Simulation summary

CH2C(CH2)NH2(ads) on NiSi2(111) with Si termination
functional: rev-vdW-DF2
net Bader charge on the adsorbate: -0.58 e
work function change on adsorption (one adsorbate per 1.15 nm²): -1.03 eV
highest harmonic wavenumber of the adsorbate: 3524 cm-1